{"compound": "Cu2CdMnCl6", "space_group": "R3", "method": "PBEsol", "remark": "doubtful", "hole effective mass (harmonic mean over directions) [m₀]": 1.615}
{"compound": "TiGeO4", "space_group": "Pmn21", "system": "on the lattice of SnGeO4", "method": "RPBE", "CBM effective mass [m₀]": 0.44}
{"compound": "magnesium germanium phosphide", "space_group": "Pna21", "method": "PBEsol", "remark": "doubtful", "CBM effective mass [m₀]": 0.42}
{"compound": "Zn3O4", "space_group": "Fd-3m", "method": "PET-OMat-S (machine-learned potential)", "K0 [GPa]": 133}
{"compound": "ordered GeS0.5Se0.5", "space_group": "P21/m", "system": "+3% shear strain between [100] and [010]", "method": "LDA", "remark": "doubtful", "CBM effective mass [m₀]": 0.19}
{"compound": "Ba2O3", "space_group": "I41md", "method": "PBE+D3", "VRH shear modulus G [GPa]": 24.57, "modulus of elasticity (Hill average) [GPa]": 64.47, "elastic modulus C11 [GPa]": 92.29, "elastic modulus C12 [GPa]": 18.46, "elastic modulus C13 [GPa]": 50.33}
{"compound": "ordered W0.875Mo0.125", "space_group": "P-4m2", "system": "+1.6% uniaxial strain along [001]", "method": "PBE", "electronic density of states near the Fermi level (within about 0.2 eV) [states/eV per atom]": 0.328, "E_strained − E_unstrained [meV per atom]": 6.510, "stress along the uniaxial loading direction (positive for tension) [GPa]": 8.005}
{"compound": "Ca2SrPBi", "space_group": "P4/mmm", "method": "MACE-MPA-0 (machine-learned potential)", "atomic volume [Å³/atom]": 32.3}
{"compound": "KBiNb2O6", "space_group": "Fm-3m", "method": "MACE-MPA-0 (machine-learned potential)", "E_f [eV/atom]": -2.20}
{"compound": "Ag4HfSe2S2", "space_group": "P-421m", "method": "PBE", "hole effective mass (harmonic mean over directions) [m₀]": 1.882}
{"compound": "In5Al3P4As4", "space_group": "Cm", "method": "PBEsol", "E_f [eV/atom]": -0.29}
{"compound": "CoNi3O4", "space_group": "P2/m", "system": "-1.5% uniaxial strain along [100]", "method": "rigid-ion Morse (force field)", "E_strained − E_unstrained [meV per atom]": 1.865, "stress along the uniaxial loading direction (positive for tension) [GPa]": -4.295}
{"compound": "TiMoN2", "space_group": "P63/mmc", "system": "+2% biaxial strain in the (0001) plane", "method": "PBEsol", "out-of-plane strain ε⊥ for the (0001) orientation [%]": -0.835}
{"compound": "PbSiP2", "space_group": "P3m1", "system": "+1.6% biaxial strain in the (0001) plane", "method": "PBE+D3(BJ)", "out-of-plane strain ε⊥ for the (0001) orientation [%]": -0.497}
{"compound": "cubic perovskite NaMoO3", "method": "LDA", "atomic volume [Å³/atom]": 11.1}
{"compound": "MnCoSb4", "space_group": "P2/m", "system": "-1% uniaxial strain along [100]", "method": "PBEsol", "distance from manganese to the furthest atom in its first coordination sphere [angstrom]": 2.605, "⟨ε⊥⟩ [%]": 0.485}
{"compound": "Ir3NiSi8", "space_group": "Pmmm", "method": "PBEsol", "atomic volume [Å³/atom]": 14.7}
{"compound": "Zr7P4O8", "space_group": "P-1", "method": "PBEsol", "E_f [eV/atom]": -2.40}
{"compound": "Ge2Y2Te5", "space_group": "P-3m1", "method": "RPBE", "calculated bandgap energy [eV]": 0.94}
{"compound": "NaFe2S4", "space_group": "P2/m", "method": "MACE-MPA-0 (machine-learned potential)", "E_f [eV/atom]": -0.54}
{"compound": "hexagonal lanthanum oxysulfide", "system": "+1.2% biaxial strain in the (11-20) plane", "method": "PET-OMat-S (machine-learned potential)", "E_strained − E_unstrained [meV per atom]": 2.947, "avg. in-plane stress (+ = tension) [GPa]": 1.939}
{"compound": "Ga4PAs2Sb", "space_group": "R3m", "system": "+2% biaxial strain in the (0001) plane", "method": "PBEsol", "lattice constant a [angstrom]": 4.126, "c [angstrom]": 39.32, "calculated density [g/cm3]": 4.996, "mean NN distance [angstrom]": 2.452, "smallest first-neighbour distance of phosphorus [angstrom]": 2.348, "distance from phosphorus to the furthest atom in its first coordination sphere [angstrom]": 2.475}
{"compound": "SiGe5N8", "space_group": "Pm", "system": "+1.6% biaxial strain in the (001) plane", "method": "PET-OMat-S (machine-learned potential)", "atomic volume [Å³/atom]": 12.6}
{"compound": "Ca2HfRuO6", "space_group": "I4/m", "method": "PBEsol", "E_f [eV/atom]": -2.67}